Formula  System  Theory  Remark  ε_∞ along a  ion-clamped dielectric constant along b  c-axis electronic dielectric constant
perovskite superlattice with SrTiO3 and SrHfO3 layered parallel to the (001) plane  2 and 2 cation planes in turn, stress-free, space group Pmc21, pseudocubic axes a ≤ b  PBEsol on r2SCAN+rVV10 geometries  this method missed its lab check  4.96  4.96  5.10
perovskite KTaO3  (111) film at -2% biaxial strain, space group R-3m, pseudocubic axes a ≤ b ≤ c  LDA  the same calculation in PBEsol on the r2SCAN+rVV10 structure missed its lab check  5.44  5.44  5.44